{"compound": "gas-phase dissociation Ga(EtCp)Me → Ga(EtCp) + CH3", "method": "PBE0-D3(BJ)//ωB97X-D3(BJ)", "remark": "not checked against measurements", "energy required to break the bond at T = 0 K [eV]": 0.35}
{"compound": "cleavage of the TeBr–H bond in gas-phase TeHBr", "method": "B2GP-PLYP-D3(BJ)//ωB97X-D3(BJ)", "remark": "not checked against measurements", "energy required to break the bond at T = 0 K [eV]": 2.45}
{"compound": "cleavage of the ScH–H bond in gas-phase ScH₂", "method": "PBE0-D3(BJ)//ωB97X-D3(BJ)", "remark": "not checked against measurements; a ground state's spin is unsure", "energy required to break the bond at T = 0 K [eV]": 2.73}
{"compound": "cleavage of the ZrOF–F bond in gas-phase ZrOF₂", "method": "B2GP-PLYP-D3(BJ)//ωB97X-D3(BJ)", "remark": "not checked against measurements", "energy required to break the bond at T = 0 K [eV]": 6.46}